DFT results

[r²SCAN+rVV10] K(110)/molybdenum disilicide-structured WSi2(110): W_sep = 0.89 J/m^2, work of adhesion Wad (at most 2γ_metal) = 0.26 J/m^2, contact angle = 0 °, separation between the metal and substrate slabs = 2.87 Å